At the r²SCAN+rVV10 level, trigonal Nb2Sn3S2Se8 (space group P3m1) shows a V/N of 24 Å^3/atom.